{"compound": "BaPbSeIF", "space_group": "P4/nmm", "method": "optB86b-vdW", "net spin moment [μB per atom]": 0.00}
{"compound": "trigonal AgPa3O8", "space_group": "P-3m1", "method": "r²SCAN+rVV10", "net spin moment [μB per atom]": 0.00}
{"compound": "orthorhombic Ta2TcB2", "space_group": "Pnnm", "method": "r²SCAN", "net spin moment [μB per atom]": 0.00}
{"compound": "monoclinic Mg4Mo2O9", "space_group": "C2/c", "method": "r²SCAN+U", "net spin moment [μB per atom]": 0.13}